Calculated properties

Calculations on triclinic Ga2TeSe2 in P1 with GGA-PBEsol yield a formation energy of -0.5 eV/atom.
With GGA-PBEsol, we obtain for hexagonal Zr-Fe-Co-Ga compound Zr3FeCo2Ga3 in P-62m a formation energy of -0.6 eV/atom.
With vdW-DF-cx, we obtain for orthorhombic barium zinc bismuth antimonide Ba2ZnBiSb in Cmc21 (remark: doubtful: it includes the strain energy of another functional's geometry) a formation energy of -0.8 eV/atom.
With r²SCAN, we obtain for Sn2SiGeO8 in I-4m2 a formation energy of -2.0 eV/atom.
Calculations on tetragonal Sc-Fe-Pt compound ScFe2Pt9 in P4/mmm with r2SCAN+rVV10 (remark: not the ground state) yield a formation energy of -0.6 eV/atom.
With r²SCAN, we obtain for MnP-type RhSb a formation energy of -0.5 eV/atom.
Calculations on tetragonal Ta-W-Mo compound TaW5Mo4 in P4/mmm with r2SCAN+rVV10+SOC (remark: doubtful: it includes the strain energy of another functional's geometry) yield a formation energy of 0.0 eV/atom.
With r2SCAN+D3(BJ)+SOC, we obtain for La2Y2BiSb in Imma a formation energy of -1.0 eV/atom.
With r2SCAN+D3(BJ), we obtain for monoclinic ordered BiSbS1.5Te1.5 in Pm a formation energy of -0.3 eV/atom.
With HSE, we obtain for Sr4Al2InPbBi8 in Pmm2 (remark: doubtful: it includes the strain energy of another functional's geometry) a formation energy of -0.4 eV/atom.
Calculations on Ta10W8CoRu in I4/mmm with SevenNet-l3i5 (machine-learned potential) yield a formation energy of -0.2 eV/atom.
Calculations on orthorhombic scandium cobalt phosphide ScCoP in Pnma with GGA-PBEsol yield a formation energy of -1.3 eV/atom.
Calculations on orthorhombic Ca-Sr-Ni-Pd compound Ca2Sr6NiPd in Amm2 with r²SCAN (remark: doubtful: it includes the strain energy of another functional's geometry) yield a formation energy of -0.1 eV/atom.
Calculations on monoclinic Ga3TeSeS in Cm with r²SCAN (remark: doubtful: it includes the strain energy of another functional's geometry) yield a formation energy of -0.6 eV/atom.
With r2SCAN+rVV10, we obtain for Zr3Co2PdAl3 in P-62m a formation energy of -0.6 eV/atom.
Calculations on orthorhombic Mg-Ag-Pd-Zn compound Mg2AgPd3Zn2 in Fmmm with HSE (remark: doubtful: it relaxed to a cell whose proportions differ from the given one's by over 8%) yield a formation energy of -0.6 eV/atom.